DFT results

formula & case & functional & remark & result \\
\hline
O vacancy near the SiO$_2$/strained-Si$_{0.5}$Ge$_{0.5}$(001) interface, strain set by Si & 4.5 Å from interface 2 in a-SiO$_2$, coordinated by 2 Si & HISS & one site in one model; one charge is only metastable; not converged with the cell's size; the same calculation in HSE06 missed its lab check & E(+2/+1) − E$_V$, with E$_V$ of Si$_{0.5}$Ge$_{0.5}$ -0.33 eV; E(+2/0) − E$_V$, with E$_V$ of Si$_{0.5}$Ge$_{0.5}$ -1.26 eV \\
interstitial H near the interface of pseudomorphic Si0.5Ge0.5 on Si(001) & 0.0 Å into the Si from interface 1, bonded to 1 Ge + 1 Si at charge +1, bonded to 1 Si at charge -1 & HISS & one site in one model; the same calculation in HSE06 missed its lab check & E(+1/-1) − E$_V$, with E$_V$ of Si$_{0.5}$Ge$_{0.5}$ 0.45 eV \\